DFT results

Formula, Space group, System, Method, Lattice parameter a [Å], Lattice constant b [Å], Cell length c [Å], ρ_calc [g/cm³], Average nearest-neighbor distance [Å], Average distance from the Se site to the atoms in its nearest-neighbour shell [Å]
PSeF3, Pmn21, at 8 GPa, HSE06+D3, 6.003, 5.636, 4.313, 3.799, 1.625, 1.990